Computed values

Calculations on electrons in Cd2TeSe (P-4m2) with r2SCAN + spin-orbit coupling yield a Seebeck coefficient at 900 K (doping 1e+18 per cm³) of -338 μV/K and a Seebeck coefficient at 900 K (doping 1e+19 per cm³) of -168 μV/K.
With HSE06 + spin-orbit coupling, we obtain for electrons in SO3 (P21/c) a Seebeck coefficient at 900 K (doping 1e+18 per cm³) of -603 μV/K, a Seebeck coefficient at 900 K (doping 1e+19 per cm³) of -405 μV/K, a Seebeck coefficient at 900 K (doping 1e+20 per cm³) of -215 μV/K and a Seebeck coefficient at 900 K (doping 1e+21 per cm³) of -64 μV/K.
With r2SCAN + spin-orbit coupling, we obtain for holes in the valence band of AgC2O2 (P21/c) a Seebeck coefficient at 900 K (doping 1e+18 per cm³) of 796 μV/K, a Seebeck coefficient at 900 K (doping 1e+19 per cm³) of 599 μV/K, a Seebeck coefficient at 900 K (doping 1e+20 per cm³) of 401 μV/K and a Seebeck coefficient at 900 K (doping 1e+21 per cm³) of 205 μV/K.
With HSE06 + spin-orbit coupling, we obtain for n-type conduction in RhTeCl (C2/m) a Seebeck coefficient at 900 K (doping 1e+18 per cm³) of -747 μV/K, a Seebeck coefficient at 900 K (doping 1e+19 per cm³) of -549 μV/K, a Seebeck coefficient at 900 K (doping 1e+20 per cm³) of -352 μV/K and a Seebeck coefficient at 900 K (doping 1e+21 per cm³) of -166 μV/K.